Q: What does HSE12s give for Ta2V2CN3 in Pmm2 (remark: doubtful: the average over energy may be far from the value at the Fermi level itself, and can even change the other way)?
A: The density of states within about 0.2 eV of the Fermi level is 0.265 states/eV per atom.